Calculated properties

Compound & Space group & System & Method & Remark & Surface energy [J/m²] \\
\hline
orthorhombic Sr$_2$La$_2$O$_5$ & No. 63 & (130) surface & r²SCAN+rVV10 & - & 0.86 \\
tetragonal Li$_3$MnGa$_4$ & No. 139 & (101) surface & DFT (r2SCAN) & perhaps lowered by a distortion & 0.69 \\
orthorhombic Ba$_5$Ga$_6$O$_{14}$ & No. 36 & (110) surface & DFT (r2SCAN) & - & 0.79 \\
monoclinic mercury peroxide (HgO$_2$) & No. 12 & (11$\bar{2}$) surface & DFT (r2SCAN) & - & 0.37 \\
W$_6$Fe$_7$ μ phase & - & (02$\bar{2}$1) surface & DFT (r2SCAN) & - & 3.08 \\
D022 NbPd3 & I4/mmm & (112) surface & DFT (r2SCAN) & - & 1.94 \\
Mg2AlO2(BO3) & Pbam & (010) surface & DFT (r2SCAN) & - & 2.29 \\
tetragonal Ga$_4$SnSb$_2$Te & No. 82 & (100) surface & r²SCAN+rVV10 & - & 0.75 \\
monoclinic Hg$_8$Cd$_7$SbO$_{16}$ & No. 12 & (20$\bar{1}$) surface & DFT (r2SCAN) & - & 0.48 \\
hexagonal SrAgSb & No. 194 & (10$\bar{1}$2) surface & DFT (r2SCAN) & - & 0.68 \\
Cu4Ge & I4/m & (110) surface & DFT (r2SCAN) & - & 1.31 \\
tetragonal CaCdSi$_2$P$_4$ & No. 82 & (102) surface & r²SCAN+rVV10 & - & 0.85 \\
1T-ZrSe2 & P-3m1 & (0001) surface & r²SCAN+D4 & - & 0.12 \\
zinc-blende gallium bismuthide & No. 216 & (100) surface & RPBE & - & 0.32 \\
orthorhombic tetraarsenic triselenide (As$_4$Se$_3$) & No. 62 & (102) surface & r²SCAN+rVV10 & - & 0.17 \\
Cd4GeSe6 & Cc & (100) surface & r²SCAN+rVV10 & - & 0.43 \\
hexagonal ThBe$_2$ & No. 191 & (11$\bar{2}$2) surface & r²SCAN+rVV10 & perhaps lowered by a distortion & 1.42 \\
orthorhombic ErNiGeSi$_2$ & No. 65 & (131) surface, NM calculation & DFT (r2SCAN) & - & 1.27 \\
VCoAl & Cmcm & (131) surface & DFT (r2SCAN) & - & 2.36 \\
rhombohedral Mg$_3$HfCu$_8$ & No. 160 & (0001) surface & DFT (r2SCAN) & - & 1.38 \\
tetragonal Mg$_3$CdS$_4$ & No. 121 & (102) surface & r²SCAN+rVV10 & - & 0.73 \\
rutile tantalum dioxide & No. 136 & (111) surface & DFT (r2SCAN) & - & 1.33 \\
monoclinic Ag$_2$HgSiTeSe$_3$ & No. 8 & (111) surface & r²SCAN+rVV10 & - & 0.38 \\
monoclinic Zn$_{17}$CrW$_{18}$N$_{36}$ & No. 12 & (201) surface & DFT (r2SCAN) & perhaps lowered by a distortion & 2.14 \\
orthorhombic KZnInSe$_3$ & No. 63 & (132) surface & DFT (r2SCAN) & - & 0.30 \\
monoclinic AgZnGaTe$_3$ & No. 8 & (112) surface & DFT (r2SCAN) & - & 0.29 \\
monoclinic Mo$_6$Fe$_3$NiN$_2$ & No. 4 & (11$\bar{1}$) surface & DFT (r2SCAN) & - & 2.69 \\
calcium magnesium orthosilicate olivine & - & (121) surface & DFT (r2SCAN) & - & 1.37 \\
cubic Y$_2$Co$_2$O$_7$ & No. 227 & (111) surface & DFT (r2SCAN) & may be polar & 1.16 \\
tetragonal Sc$_5$Se$_4$ & No. 87 & (120) surface & DFT (r2SCAN) & - & 0.64 \\
trigonal Fe$_2$Co$_3$Ge & No. 164 & (10$\bar{1}$4) surface & RPBE & - & 1.66 \\
chalcopyrite cadmium silicon arsenide & - & (103) surface & r²SCAN+rVV10 & - & 0.89 \\